Computed values

| compound | symmetry | case | functional | ionization energy [eV] |
|---|---|---|---|---|
| Ga₇Cu₈BiO₁₆ | #12 | (120)-oriented surface | r2SCAN | 4.78 |